1. amorphous HfO2 with 6.7 OH per nm², tetrakis(dimethylamido)hafnium adsorbed on a full inhibitor layer of trimethoxy(propyl)silane (bound by Si(nPr)(OMe)3 + H* → SiC5H13O2* + CH4O; 2.5 per nm²), 1.19 nm² cell: transition-state theory on ωB97M-V//r²SCAN+rVV10 (remark: not checked against measurements; one patch of a glass that a learned potential made; with estimated vibrations) 150 °C rate constant for desorption as the intact molecule, as log10(k/s⁻¹) 11.1, 250 °C rate constant for desorption as the intact molecule, as log10(k/s⁻¹) 12.6
2. bare Si(100) p(2×2) surface with tilted dimers, surface Si atom (bonded to 3 Si, and to C of the adsorbate; 0.5 Å below the adsorbate-free surface's top heavy atom) beside intact adsorbed Cr(CO)6, θ = 0.85 nm⁻²: r²SCAN+rVV10 shortest Si–Si bond 2.33 Å, upper end of the Si–Si bond-length range 2.34 Å, bond length between surface Si and adsorbate C 1.96 Å